r2SCAN run on orthorhombic Be3Te2Se (Cmc21, #36), temperature: 300, carriers: holes, doping: 19 finished: holes' deformation potential = 2.2 eV, electronic permittivity, as AMSET was given it = 6.5, static permittivity, as AMSET was given it = 8.0, polar phonon's effective energy = 63 meV, longitudinal modulus, as AMSET was given it = 127 GPa